DFT results

[ωB97M-V//ωB97X-D3(BJ)] the gas-phase dissociation CHF2CN⁺ → CHF2 + CN⁺, parent molecule: difluoroacetonitrile (remark: not checked against measurements): 0 K dissociation energy = 5.91 eV